Simulation summary

| formula | case | method | remark | manganese-55 hyperfine tensor eigenvalue closest to zero [MHz] | ⁵⁵Mn principal hyperfine coupling constant of intermediate magnitude [MHz] | largest-magnitude principal value of the ⁵⁵Mn hyperfine tensor [MHz] | core contribution to the isotropic hyperfine coupling A$_{iso}$(⁵⁵Mn) [MHz] |
|---|---|---|---|---|---|---|---|
| monoclinic ZrO$_2$ | point defect $\mathrm{Mn_{Zr}}$, charge -1, spin 2, about C1 symmetry, nucleus: Mn with 6 O at 1.89 to 2.28 Å, part of the defect and with the most spin | HSE | transition-metal guests' couplings missed their lab check; the orbital term is left out, and may be large | -66.2 | -150 | -165 | -248 |